DFT results

r2SCAN gives Al1 Ga12 Y4 [Im-3m] a mean atomic volume of 19.1 A^3/atom.

r2SCAN gives Ga3 Pd7 [C2/m] a shear modulus G of 54 GPa and a Young's modulus (Y) of 147 GPa.

r2SCAN+rVV10 gives C3 F13 Ir1 O3 Sb2 [P-1] a magnetization M of 0.00 μ_B/atom.

r2SCAN gives N1 Ti1 Zr2 [R-3m] a magnetization M of 0.00 μ_B/atom.

r2SCAN+rVV10 gives 2H-WS2 [P63/mmc] a shear modulus G of 43 GPa and a Young's modulus (Y) of 104 GPa. Experiment gives WS2 (P63/mmc) a Young's modulus of 302.4 GPa (monolayer).

RPBE predicts that the (100) surface of C1 In1 Sm3 [Pm-3m] has a DFT-RPBE adsorption energy E_ads of H of -0.78 eV, a DFT-RPBE adsorption energy E_ads of N of -1.95 eV and a DFT-RPBE ΔΔE_ads(H − N) of 1.172 eV.

r2SCAN gives CsNa3Li12Si4O16 [I4/m] a crystal density of 2.88 g cm⁻³, an E_compound − E_competing phases of -1 meV per atom and an energy of cohesion of 4.92 eV per atom.

r2SCAN predicts that Ga2 Sn1 Te1 [I-42d] has a calculated E_gap of 0.28 eV.

r2SCAN predicts that Mn1 Zn5 [P-62m] has an enthalpy of formation of -0.04 eV per atom.

r2SCAN predicts that La3Au3Bi4 [I-43d] has a crystal density of 10.90 g cm⁻³, an E_compound − E_competing phases of -71 meV per atom and an energy of cohesion of 4.05 eV per atom.

HSE06 predicts that scandium dioxide (ScO2) [C2/m] has an enthalpy of formation of -3.01 eV per atom.

r2SCAN gives Sn2Sb2Te5 [P-3m1] an enthalpy of formation of -0.19 eV per atom.